Task: estimate the r²SCAN+rVV10 result for a neutral Sb atom on Si's site in clean Si(111)-(2×2) adatom reconstruction (1.54 nm² supercell).
Answer: mean length of the Sb atom's bonds to the host (in an adatom's place) 2.77 Å, mean length of the Sb atom's bonds to the host (in the top atomic layer (a site that bears an adatom)) 2.68 Å, mean length of the Sb atom's bonds to the host (in the top atomic layer (a threefold site)) 2.58 Å, mean Sb–host bond distance with Sb in the 2nd atomic layer 2.60 Å, average Sb–host bond length for Sb in the third atomic layer 2.59 Å and d_avg of the Sb–host bonds with Sb in atomic layer 6 2.56 Å